According to PBEsol, scandium at the hafnium position (site 2 of 2) in Hf3ZrO8 [#111] (1/6 substitution) (remark: doubtful) has an average distance from the impurity site to the 4 nearest atoms of 2.083 Å.
At the r2SCAN level, gallium at the germanium position in zincblende GeC [#216] (1/16 substitution) (remark: doubtful) shows an average distance from the impurity site to the 4 nearest atoms of 2.021 Å.